Calculated properties

Compound, Space group, Functional, Electron occupation of the 2p subshell per carbon atom, Occupied C 2p band center relative to the valence band maximum [eV], Electron occupation of the 1s subshell per hydrogen atom, Occupied H 1s band center relative to the valence band maximum [eV], Electron occupation of the 2p subshell per nitrogen atom, Occupied N 2p band center relative to the valence band maximum [eV]
C8H4Cl2N2, C2/c, r2SCAN+rVV10, 2.7, -4.82, 0.7, -5.24, 3.5, -3.85